crystal; case; functional; result
GaN; interstitial aluminum (Al_i), in the q = +3 charge state; DFT (r2SCAN); "distance from Al to N (the 3 nearest N) 1.89 Å; stretching force constant between Al and N (the 3 nearest N) 8.9 eV/Å²; distance from Al to Ga (the 3 nearest Ga) 2.43 Å; stretching force constant between Al and Ga (the 3 nearest Ga) 8.3 eV/Å²; distance from Al to N (the 4th to 6th nearest N) 2.49 Å; stretching force constant between Al and N (the 4th to 6th nearest N) -2.5 eV/Å²"
AlN; -; hybrid DFT (HSE06); "distance from Al to N (the 3 nearest N) 1.89 Å; stretching force constant between Al and N (the 3 nearest N) 8.8 eV/Å²; distance from Al to N (the 4th nearest N) 1.90 Å; stretching force constant between Al and N (the 4th nearest N) 7.9 eV/Å²"